Calculated properties

We ran HSE06 on Mn₃PtB₂ in Fmm2 and found that its average volume per atom is 11.6 Å³/atom.

We ran GFN1-xTB (tight binding) on ordered AgI₀.₇₅Br₀.₂₅ in I4̄2m and found that its average electron effective mass is 0.41 mₑ.